Simulation summary

At the r²SCAN+rVV10 level, TaPtTe2 [P21/c] shows a mean Bader effective charge QB of Pt of -0.91 e, a mean Bader effective charge QB of Ta of 1.35 e and a mean Bader effective charge QB of Te of -0.22 e.
According to r²SCAN, Ba3PtSn3 [C2/m] has a mean Bader effective charge QB of Ba of 1.20 e, a mean Bader effective charge QB of Pt of -1.40 e and a mean Bader effective charge QB of Sn of -0.74 e.
According to r²SCAN+rVV10, Ba2AgSb2 [C2/m] has a mean Bader effective charge QB of Ba of 1.29 e, a mean Bader effective charge QB of Ag of -0.37 e and a mean Bader effective charge QB of Sb of -1.11 e.
According to r²SCAN, Sr2CuGeSi2 [Fmmm] has a mean Bader effective charge QB of Sr of 1.38 e, a mean Bader effective charge QB of Cu of -0.47 e, a mean Bader effective charge QB of Ge of -0.99 e and a mean Bader effective charge QB of Si of -0.65 e.
At the r²SCAN level, ScPt9Sn2 [P4/mmm] shows a mean Bader effective charge QB of Sc of 1.73 e, a mean Bader effective charge QB of Pt of -0.47 e and a mean Bader effective charge QB of Sn of 1.23 e.
According to r²SCAN+rVV10, stannite Cu2CdSnTe4 has a mean Bader effective charge QB of Cu of 0.22 e, a mean Bader effective charge QB of Cd of 0.56 e, a mean Bader effective charge QB of Sn of 0.76 e and a mean Bader effective charge QB of Te of -0.44 e.
At the r²SCAN level, Zr2Zn3Al [P63/mmc] shows a mean Bader effective charge QB of Zr of 1.10 e, a mean Bader effective charge QB of Zn of -0.86 e and a mean Bader effective charge QB of Al of 0.37 e.
According to r²SCAN, Cu6Zn8Ga [R-3] has a mean Bader effective charge QB of Cu of -0.30 e, a mean Bader effective charge QB of Zn of 0.20 e and a mean Bader effective charge QB of Ga of 0.22 e.
According to r²SCAN, Sc2Pt2Zn [P4/mbm] has a mean Bader effective charge QB of Sc of 1.67 e, a mean Bader effective charge QB of Pt of -1.69 e and a mean Bader effective charge QB of Zn of 0.04 e.
According to r²SCAN+U, CsCuGaF6 [Imma] has a mean Bader effective charge QB of Cs of 0.95 e, a mean Bader effective charge QB of Cu of 1.48 e, a mean Bader effective charge QB of Ga of 2.21 e and a mean Bader effective charge QB of F of -0.77 e.
According to r²SCAN, Ta4Ni5Sn5 [I-4] has a mean Bader effective charge QB of Ta of 1.24 e, a mean Bader effective charge QB of Ni of -1.02 e and a mean Bader effective charge QB of Sn of 0.03 e.
At the r²SCAN level, Y3Ni2Si3 [Cmcm] shows a mean Bader effective charge QB of Y of 1.63 e, a mean Bader effective charge QB of Ni of -0.82 e and a mean Bader effective charge QB of Si of -1.08 e.
At the r²SCAN level, TmAsS [Pnma] shows a mean Bader effective charge QB of Tm of 1.89 e, a mean Bader effective charge QB of As of -0.55 e and a mean Bader effective charge QB of S of -1.34 e.
At the r²SCAN+rVV10 level, Ag6BrCl5 [P3m1] shows a mean Bader effective charge QB of Ag of 0.58 e, a mean Bader effective charge QB of Br of -0.47 e and a mean Bader effective charge QB of Cl of -0.60 e.
At the r²SCAN level, Ta3Mn8Al [P3m1] shows a mean Bader effective charge QB of Ta of 0.67 e, a mean Bader effective charge QB of Mn of -0.36 e and a mean Bader effective charge QB of Al of 0.89 e.
According to r²SCAN, AgGa2Al6 [C2/c] has a mean Bader effective charge QB of Ag of -1.47 e, a mean Bader effective charge QB of Ga of -0.94 e and a mean Bader effective charge QB of Al of 0.56 e.